Computed values

Q: What does optPBE-vdW give for orthorhombic ordered Mo₀.₅W₁.₅Ta (space group Cmm2, no. 35)?
A: The formation energy from the elements is -0.04 eV atom⁻¹.

Q: What does DFT-r2SCAN give for CdSnS2 (space group C2/m) (-2.4% biaxial strain in the (001) plane)?
A: The maximum first-shell bond length around tin is 2.934 Å and the relative change in the (001) interplanar spacing is 2.287 %.